Computed values

r2SCAN+rVV10 predicts that SnAg₃Se₂S₂ [C2, #5] has a Re(ε) at 633 nm of 6.1 and an imaginary part of the relative permittivity at 633 nm of 2.0.

r2SCAN+rVV10 gives Cs2Te2 [Pbam] a convex hull distance ΔE_hull of 0.0 meV per atom, a cohesive energy of 2.74 eV atom⁻¹, a D_calc of 4.94 g/cm³ and a SOC-corrected formation energy of -1.100 eV atom⁻¹.

r2SCAN+rVV10 gives HoPSe2S2 [P-1] a formation energy from the elements of -1.10 eV atom⁻¹.

DFT (r2SCAN) gives BiInHf₆ [Pm-3, #200] a compression modulus of 111 GPa.

r2SCAN+rVV10 gives C₁₉H₂₀INO₃ [P1, #1] an elastic constant C44 of 3.3 GPa, an elastic constant C55 of 6.3 GPa, an elastic constant C66 of 15.5 GPa, an elastic constant C14 of -0.6 GPa, an elastic constant C15 of -1.5 GPa and an elastic constant C16 of 18.4 GPa.

DFT (r2SCAN) predicts that In₃Cu₈Y [R3m, #160] has a spectral width of the indefinite-permittivity range of 0.00 eV and an average interband contribution to Im(ε) in the 800–2500 nm range of 63.

r2SCAN shifted to the HSE06 gap predicts that NpLiNa₂O₄ [P2/m, #10] has a n at 589 nm along the indicatrix axis 52° from the crystallographic c axis of 1.74, a 589 nm refractive index along an indicatrix axis inclined at 36° to a of 1.95 and an index of refraction for b-polarized light (589 nm) of 2.12.

r2SCAN+rVV10 predicts that Sn₂P₂Se₆ [P2₁/c, #14] has an energy separation between the two highest valence bands of 0.00 eV.